DFT results

Crystal & Symmetry & Functional & Shear modulus (Hill average) [GPa] & Young's modulus (Hill average) [GPa] & Elastic constant C11 [GPa] & Elastic constant C12 [GPa] & Elastic constant C13 [GPa] & Elastic constant C33 [GPa] \\
\hline
AuAgIn & I4mm & MACE-MPA-0 (machine-learned potential) & 13.96 & 39.52 & 78.00 & 72.76 & 69.53 & 143.2 \\
ordered Cs$_{0.5}$Rb$_{0.5}$CdP & P$\bar{3}$m1 & PET-MAD-S 1.6 (machine-learned potential) & 21.89 & 53.52 & 87.14 & 25.72 & 11.13 & 42.26 \\